DFT results

formula; symmetry; system; functional; result
CoNi2Al; R-3m; -; r2SCAN+rVV10; "density of electronic states g(E) within roughly 0.2 eV on either side of the Fermi level 0.829 states/eV per atom; average vF 3.218 10⁵ m/s; electron spin polarization in an energy window around EF -59.76 %; largest atomic spin magnetic moment 2.011 Bohr magnetons"
D019 WCo3; P63/mmc; -3% biaxial strain in the (10-10) plane; PBEsol; "density of electronic states g(E) within roughly 0.2 eV on either side of the Fermi level 0.862 states/eV per atom; electron spin polarization in an energy window around EF -2.27 %; largest atomic spin magnetic moment 0.153 Bohr magnetons; strain-induced change in total energy 39.88 meV per atom; average of the two in-plane principal stresses (tension taken as positive) -19.63 GPa"
Zn5Cu3; P4/mmm; -; r2SCAN; density of electronic states g(E) within roughly 0.2 eV on either side of the Fermi level 0.216 states/eV per atom
SbInSe2; R3m; on the lattice of AlInSe2; r2SCAN; "density of electronic states g(E) within roughly 0.2 eV on either side of the Fermi level 0.229 states/eV per atom; average vF 7.985 10⁵ m/s"
TiNbMo4; F-43m; -; r2SCAN; density of electronic states g(E) within roughly 0.2 eV on either side of the Fermi level 0.680 states/eV per atom
In4NAs2Sb; R3m; -; MS-PBEl; density of electronic states g(E) within roughly 0.2 eV on either side of the Fermi level 0.104 states/eV per atom
CdAg; I41/amd; -; MS1; density of electronic states g(E) within roughly 0.2 eV on either side of the Fermi level 0.267 states/eV per atom
LuCu4In; F-43m; +2.4% biaxial strain in the (001) plane; OFR2; "density of electronic states g(E) within roughly 0.2 eV on either side of the Fermi level 0.113 states/eV per atom; strain-induced change in total energy 10.21 meV per atom; average of the two in-plane principal stresses (tension taken as positive) 4.391 GPa"
TiIrRuGe; I-4m2; on the lattice of TiIrCoGe; PBEsol; "density of electronic states g(E) within roughly 0.2 eV on either side of the Fermi level 0.419 states/eV per atom; average vF 5.793 10⁵ m/s"
nickel monosilicide; Pmmn; -; WC; "density of electronic states g(E) within roughly 0.2 eV on either side of the Fermi level 0.277 states/eV per atom; average vF 5.791 10⁵ m/s"
Sc4AsSe3; Cmmm; -; r2SCAN; density of electronic states g(E) within roughly 0.2 eV on either side of the Fermi level 0.486 states/eV per atom
SnWSSe3; P3m1; on the lattice of TiWSSe3; r2SCAN+rVV10; density of electronic states g(E) within roughly 0.2 eV on either side of the Fermi level 0.209 states/eV per atom
Sc2Pd3Pt; R-3m; -; LAK; density of electronic states g(E) within roughly 0.2 eV on either side of the Fermi level 0.675 states/eV per atom
MnCoPtNi; Pmmm; +0.75% biaxial strain in the (001) plane; WC; "density of electronic states g(E) within roughly 0.2 eV on either side of the Fermi level 1.242 states/eV per atom; average vF 2.661 10⁵ m/s; electron spin polarization in an energy window around EF -17.22 %; largest atomic spin magnetic moment 3.278 Bohr magnetons"
δ-AuSn; P63/mmc; -; r2SCAN; "density of electronic states g(E) within roughly 0.2 eV on either side of the Fermi level 0.311 states/eV per atom; average vF 11.87 10⁵ m/s; orientationally averaged unscreened plasma frequency 7.477 eV; basal-plane Drude plasma energy ħω_p 7.684 eV; Drude plasma frequency for light polarized along c 7.044 eV; direction-averaged ρλ 11.00 10⁻¹⁶ Ω m²"
Sr2Cd4AlInSi2; C2; at 1.5 GPa; r2SCAN; density of electronic states g(E) within roughly 0.2 eV on either side of the Fermi level 0.212 states/eV per atom
ditantalum silicide; P4/nmm; -; vdW-DF-cx; density of electronic states g(E) within roughly 0.2 eV on either side of the Fermi level 0.492 states/eV per atom
VRuPtPd; Pmmm; on the lattice of TaRuPtPd; SCAN; "density of electronic states g(E) within roughly 0.2 eV on either side of the Fermi level 0.987 states/eV per atom; average vF 2.936 10⁵ m/s"
Nb3Ru; Fm-3m; -; r2SCAN+rVV10; "density of electronic states g(E) within roughly 0.2 eV on either side of the Fermi level 0.552 states/eV per atom; average vF 5.529 10⁵ m/s"
MgTaNi2; P4/mmm; -; OFR2; "density of electronic states g(E) within roughly 0.2 eV on either side of the Fermi level 0.554 states/eV per atom; average vF 3.989 10⁵ m/s"
Ti2Mo2C3; C2/m; +2.25% biaxial strain in the (001) plane, other dimensions held; r2SCAN; "density of electronic states g(E) within roughly 0.2 eV on either side of the Fermi level 0.402 states/eV per atom; strain-induced change in total energy 18.91 meV per atom; average of the two in-plane principal stresses (tension taken as positive) 11.12 GPa"
Ti3C2N; P-3m1; +1.6% uniaxial strain along [1-100]; mBEEF; density of electronic states g(E) within roughly 0.2 eV on either side of the Fermi level 0.220 states/eV per atom
Pd2In3; P-3m1; -2.4% uniaxial strain along [0001]; TM; "density of electronic states g(E) within roughly 0.2 eV on either side of the Fermi level 0.297 states/eV per atom; strain-induced change in total energy 5.896 meV per atom; uniaxial normal stress (compression negative) -3.481 GPa"
Fe7Pd; R-3m; -; PBEsol+SOC; "density of electronic states g(E) within roughly 0.2 eV on either side of the Fermi level 0.777 states/eV per atom; largest atomic spin magnetic moment 2.774 Bohr magnetons; magnitude of the largest atomic orbital magnetic moment 0.058 Bohr magnetons"